Simulation summary

tetragonal ZrO2:Ge (P42/nmc, Ge at 6.25% of cations), clamped to the polar phase's (001) plane at +1% biaxial strain, in its own lowest orientation, one quasi-random Zr30Ge2O64 cell by LDA (remark: the same calculation in r2SCAN+rVV10 missed its lab check; the tetragonal cell is distorted, and is tetragonal only on average) → average clamped static dielectric constant 34.1, static ε^S33 in the film frame, with the fourfold axis in the film plane 40.6, lowest eigenvalue of the clamped static dielectric tensor 19.7, middle eigenvalue of the static dielectric tensor at fixed strain 36.6, maximum principal static dielectric constant, strain-clamped 46.0
monoclinic (P21/c) HfO2 with Al on 6.25% of the cation sites and compensating vacancies on 1.56% of the O sites, clamped to the polar phase's (111) plane at +3% biaxial strain, in its own lowest orientation, one quasi-random Hf30Al2O63 cell by LDA (remark: not checked against measurements) → average clamped static dielectric constant 19.4, static relative permittivity perpendicular to the film plane, strain held fixed, long axis inclined about 55° and twofold axis about 55° to the normal, the normal within the obtuse monoclinic angle 18.0, tr(ε∞)/3 5.00, lowest eigenvalue of the clamped static dielectric tensor 15.7, middle eigenvalue of the static dielectric tensor at fixed strain 19.3, maximum principal static dielectric constant, strain-clamped 23.2
MgO in the rock-salt structure, (001) film at +2% biaxial strain, space group I4/mmm, pseudocubic axes a ≤ b, single domain at 0 K and fixed strain by PBEsol (remark: not checked against measurements; r2SCAN+rVV10 misses the rise in permittivity seen in real (Be,Mg)O films) → mean static dielectric constant ε0 11.5, out-of-plane static dielectric constant 8.55, zero-frequency relative permittivity along a 13.0, static dielectric tensor component εbb 13.0, zero-frequency relative permittivity for E ∥ c 8.55
rutile TiO2 with 2 Y for Ti and 1 O vacancy in 8 formula units, lowest arrangement found, (110) film clamped to the lattice of IrO2, space group P1, the ideal rutile cell's axes a ≤ b, single domain at 0 K and fixed strain by LDA (remark: the same calculation in r2SCAN+rVV10 missed its lab check; the rutile cell is partly reconstructed; functionals disagree on how polar it is; for one orientation of the dopants; the cell is polar, so this may be a frozen ferroelectric's response; undoped rutile TiO2 comes out much too soft) → mean static dielectric constant ε0 33.0, out-of-plane static dielectric constant 17.0, zero-frequency relative permittivity along a 28.2, static dielectric tensor component εbb 32.1, zero-frequency relative permittivity for E ∥ c 38.5